At the transition-state theory on HSE06-D3(BJ)//r²SCAN+rVV10 level, the ligand transfer O* + NbF5 → O-NbF4* + F*, which hands F to a top Hf atom (originally bonded to 6 O) on clean monoclinic HfO2(-111) surface (A = 1.31 nm² per surface cell) (remark: not checked against measurements; a higher saddle may lie on the way) shows a log10 of the rate constant of crossing the barrier in s⁻¹ (from the adsorbed state, 150 °C) of 6.9, a log10 of the rate constant of crossing the barrier in s⁻¹ (from the adsorbed state, 250 °C) of 8.0 and a log10 of the rate constant of crossing the barrier in s⁻¹ (from the adsorbed state, 350 °C) of 8.7.
At the transition-state theory on r²SCAN+rVV10 level, the reaction O-H* + O-GaMe2* → (O)2GaMe* + CH4 (later ligand exchange; following O-H* + GaMe3 → O-GaMe2* + CH4; the grafted Ga is bonded to one O and one OH of the surface) on hydroxylated α-Al2O3(0001), with 15.3 bridging OH per nm² (1.37 nm² cell) (remark: this method missed its lab check on barriers) shows a log10 of the rate constant of crossing the barrier in s⁻¹ (100 °C) of -2.8, a log10 of the rate constant of crossing the barrier in s⁻¹ (200 °C) of 0.7, a log10 of the rate constant of crossing the barrier in s⁻¹ (300 °C) of 2.9 and a log10 of the rate constant of crossing the barrier in s⁻¹ (400 °C) of 4.4.
At the transition-state theory on r²SCAN+rVV10 level, the reaction SiH4(g) → SiH3* + H* (dissociative adsorption) at the two atoms of one dimer (bare Si and bare Si) on clean Si(001)-(2×1) with one P substituted at the closest like top-layer site that is not bonded to the reaction site (lateral cell area of 2.36 nm²) (remark: this method missed its lab check on barriers) shows a log10 of the rate constant of crossing the barrier in s⁻¹ (from the adsorbed state, 800 °C) of 11.0.
At the transition-state theory on RPBE//r²SCAN+rVV10 level, the etch step (*Si)SiH2Cl + HF(g) + H2O(g) → *SiH + H2O(g) + SiH2ClF(g) (HF breaking the last Si-Si back bond, with H2O as the proton's relay) on H-Si(111) surface with each top Si atom singly terminated (1.15 nm² slab model) (remark: r2SCAN+rVV10 missed its lab check on barriers) shows a log10 of the rate constant of crossing the barrier in s⁻¹ (from the adsorbed state, 25 °C) of -10.8 and a log10 of the rate constant of crossing the barrier in s⁻¹ (from the adsorbed state, 250 °C) of -1.9.
At the transition-state theory on RPBE//r²SCAN+rVV10 level, the reaction Zn (adatom) + In (top layer) → Zn (top layer) + In (adatom) (an adatom's exchange into the top layer) on clean InAs(110) surface (lateral cell area of 1.57 nm²) (remark: not checked against measurements) shows a log10 of the rate constant of crossing the barrier in s⁻¹ (400 °C) of 5.7, a log10 of the rate constant of crossing the barrier in s⁻¹ (550 °C) of 7.0 and a log10 of the rate constant of crossing the barrier in s⁻¹ (700 °C) of 7.8.
At the transition-state theory on RPBE//r²SCAN+rVV10 level, the etch step (*Ge)2GeF2 + HF(g) + H2O(g) → (*Ge)GeF3 + *GeH + H2O(g) (HF breaking the Ge-Ge back bond, with H2O as the proton's relay; once the site has reacted with 1 HF) on Ge(100)-(2×1):H with one H per dimer atom (1.28 nm² slab model) (remark: r2SCAN+rVV10 missed its lab check on barriers; a lower path may exist) shows a log10 of the rate constant of crossing the barrier in s⁻¹ (from the adsorbed state, 25 °C) of -15.8.
At the transition-state theory on RPBE//r²SCAN+rVV10 level, the reaction N-H* + AlMe3 → N-AlMe2* + CH4 (first ligand exchange) on AlN(10-10) passivated with NH2 on Al and H on N, one on each top-layer atom (lateral cell area of 0.93 nm²) (remark: r2SCAN+rVV10 missed its lab check on barriers; a higher saddle may lie on the way; other bonds change too) shows a log10 of the rate constant of crossing the barrier in s⁻¹ (from the adsorbed state, 100 °C) of 1.0.
According to transition-state theory on r²SCAN+rVV10, the reaction O-SiH3* + H2O2 → O-SiH2(OH)* + H2O (oxidant's insertion; following O-H* + SiH3(NiPr2) → O-SiH3* + HNiPr2; the grafted Si is bonded to one O of the surface) on α-cristobalite SiO2(101) terminated by 4.9 non-geminal single silanol groups per nm² (lateral cell area of 1.63 nm²) (remark: not checked against measurements) has a log10 of the rate constant of crossing the barrier in s⁻¹ (from an intermediate, 300 °C) of -0.8 and a log10 of the rate constant of crossing the barrier in s⁻¹ (from an intermediate, 400 °C) of 0.9.